First-principles data

| Formula | Symmetry | Theory | Remark | E$_{f}$ [eV/atom] |
|---|---|---|---|---|
| Y2Sc2InN5 | I4/mmm | DFT (PBEsol) | doubtful: it includes the strain energy of another functional's geometry | -1.50 |
| GeSi5N8 | I-4 | DFT (PBEsol) | doubtful: it includes the strain energy of another functional's geometry | -1.10 |